Computed values

| Formula | Space group | Case | Method | Remark | Result |
|---|---|---|---|---|---|
| CuAl5 | P-3m1 | - | DFT (LDA) | - | near-Fermi-level density of states (DOS, window half-width ≈ 0.4 eV) 0.373 states/eV per atom |
| TaNbSeSTe2 | P3m1 | - | optB88-vdW | - | near-Fermi-level density of states (DOS, window half-width ≈ 0.4 eV) 0.748 states/eV per atom |
| B20 NiSi | - | As substitutional on Si (AsSi), 1-in-16 replacement | DFT (PBEsol) | - | near-Fermi-level density of states (DOS, window half-width ≈ 0.4 eV) 0.363 states/eV per atom |
| CuSnO2 | P4mm | Au substitutional on Cu (AuCu), 1-in-8 replacement | PBE+D3(BJ) | doubtful | near-Fermi-level density of states (DOS, window half-width ≈ 0.4 eV) 0.380 states/eV per atom |
| TiMoSi | Ima2 | - | DFT (PBE) | - | near-Fermi-level density of states (DOS, window half-width ≈ 0.4 eV) 0.778 states/eV per atom; G_VRH 105.3 GPa; E_Hill 266.1 GPa; polycrystalline Poisson's ratio ν (Hill average) 0.264 |
| MoN | P63/mmc | neutral N vacancy (VN), 32-atom simulation cell, -0.8% equibiaxial strain parallel to (0001) | DFT (PBEsol) | - | near-Fermi-level density of states (DOS, window half-width ≈ 0.4 eV) 0.414 states/eV per atom |
| LaB6 | Pm-3m | neutral La vacancy (VLa), 28-atom supercell | DFT (PBEsol) | doubtful | near-Fermi-level density of states (DOS, window half-width ≈ 0.4 eV) 0.061 states/eV per atom |
| CoCuSi2 | Pmc21 | Pd substitutional on Co (PdCo), 1-in-8 replacement | DFT (PBEsol) | - | near-Fermi-level density of states (DOS, window half-width ≈ 0.4 eV) 0.315 states/eV per atom |
| CrSi2 | I4/mmm | vanadium substitutional on Cr, 1-in-9 replacement | AM05 | doubtful | near-Fermi-level density of states (DOS, window half-width ≈ 0.4 eV) 0.234 states/eV per atom |
| TiZrCN | P4mm | - | SCAN | - | near-Fermi-level density of states (DOS, window half-width ≈ 0.4 eV) 0.239 states/eV per atom |
| ThGeTe | I4/mmm | P substitutional on Te (PTe), 1-in-10 replacement | r2SCAN+SOC | - | near-Fermi-level density of states (DOS, window half-width ≈ 0.4 eV) 0.248 states/eV per atom |
| bcc In | - | substitutional Pb (PbIn), 1-in-32 replacement | DFT (PBE) | doubtful | near-Fermi-level density of states (DOS, window half-width ≈ 0.4 eV) 0.570 states/eV per atom |
| HfSTe | P-1 | - | SCAN | - | near-Fermi-level density of states (DOS, window half-width ≈ 0.4 eV) 0.079 states/eV per atom |
| AgCu2Sn | Pmm2 | - | DFT (PBE) | - | near-Fermi-level density of states (DOS, window half-width ≈ 0.4 eV) 0.268 states/eV per atom |
| InBP2 | P3m1 | - | r2SCAN+rVV10 | - | near-Fermi-level density of states (DOS, window half-width ≈ 0.4 eV) 0.083 states/eV per atom |
| MgIrAl2 | Fm-3m | Ag substituting for Mg, 1 in 8 | DFT (LDA) | - | near-Fermi-level density of states (DOS, window half-width ≈ 0.4 eV) 0.260 states/eV per atom |